PET-OMat-S (machine-learned potential) predicts that a neutral As vacancy (site 3 of 3) in Al7P4As3 in R3m (42-atom cell, from the pure elements) has a defect formation enthalpy ΔH_f of 3.5 eV. DFT (LDA) predicts that a neutral indium-on-gallium antisite (In_Ga) in In₃GaPSb₃ in Amm2, #38 (32-atom cell, from the pure elements) (remark: doubtful: it includes the strain energy of another functional's geometry) has a defect formation enthalpy ΔH_f of 0.1 eV. DFT (r2SCAN) gives a neutral vacant carbon site (Va_C) (site 2 of 4) in Al₃V₃C₄O₄ in Pm, #6 (28-atom cell, from the pure elements) (remark: doubtful: it includes the strain energy of another functional's geometry) a defect formation enthalpy ΔH_f of 1.4 eV. MACE-MPA-0 (machine-learned potential) predicts that a neutral W vacancy in WMoSi4 in P21/m (24-atom cell, from the pure elements) has a defect formation enthalpy ΔH_f of 2.9 eV.